crystal & system & method & remark & result \\
\hline
L1_2 Al3Sc(111)/S/L1_2 Al3Sc(111) junction with 8.1 S atoms/nm² & sequence from the lowest layer up, close-packed rows parallel, top and bottom leads aligned & RPBE & the same calculation in r2SCAN missed its lab check; an idealized interface; a small or negative work is unsure & W_sep (weakest cleavage plane) 0.09 J m-2 \\
(111)/[1-10] STGB in C11b MoSi2 & - & r²SCAN & - & closest Mo-Mo approach 3.14 Å; minimum Mo-Si distance 2.42 Å; closest Si-Si approach 2.37 Å \\